reaction Sc(N(CH3)2)3* → Sc(N(CH3)2)2* + N(CH3)2* on Al/Sc-terminated Al3Sc(111) precovered with 3.4 N(CH3)2 per nm², in-plane cell area 2.03 nm² / rev-vdW-DF2 (remark: the layer rearranges into a higher form than its reference, and a lower one may exist) / TS Sc···N distance (bond cleavage) 3.43 Å / magnitude of the TS imaginary frequency with the slab atoms held fixed 109 cm⁻¹ / q_ads(TS), net Bader charge -0.52 e / change in forward activation energy on including zero-point energy 0.01 eV